First-principles data

Calculations on alpha-Ta5Si3 with optB88-vdW yield a formation enthalpy of -0.52 eV atom⁻¹. In the lab, it shows a formation enthalpy of -335 kJ/mol (298 K).